Computed values

MgPb2S3 (Immm), neutral sulfur-on-lead antisite defect, 30-atom cell, from the pure elements by r2SCAN -> formation energy 3.67 eV
CrRh5 (Cm) by PBEsol -> density of states within about 0.4 eV of the Fermi level 1.211 states/eV per atom
Cd4HgSeTe4 (Cm) by Stillinger-Weber (force field) -> shear modulus (Hill average) 20.25 GPa, Young's modulus (Hill average) 52.73 GPa, Poisson's ratio (Hill average) 0.302, longitudinal speed of sound in a polycrystal 3.362 km/s, transverse speed of sound in a polycrystal 1.790 km/s, elastic Debye temperature 186.4 K
(101) K2SCl4Br2 surface (I4/m), 11.3 Å film by PBEsol -> surface energy 0.07 J/m2
MgCd5STe5 (P3m1), chlorine atom occupying a sulfur lattice site, 1 in 4 by r2SCAN (remark: doubtful: the moment doesn't fit the electron count, so bands are partly filled on this k-mesh) -> net spin moment of the cell 0.778 μB, largest spin moment on one atom 0.068 μB
nickel(II) aluminate (I4_1/amd), tantalum atom occupying an aluminum lattice site, 1 in 8 by PBEsol -> density of states within about 0.4 eV of the Fermi level 0.393 states/eV per atom, spin polarisation near the Fermi level -99.57 %, net spin moment of the cell 6 μB, largest spin moment on one atom 1.385 μB
WMo3S4Se4 (P-6m2), neutral S-on-Se antisite (next to 3 Mo), 36-atom cell, from the pure elements by r2SCAN+D3(BJ) -> formation energy -0.49 eV
EuZnSbF (P4/nmm) by PBEsol -> volume 20.3 Å³/atom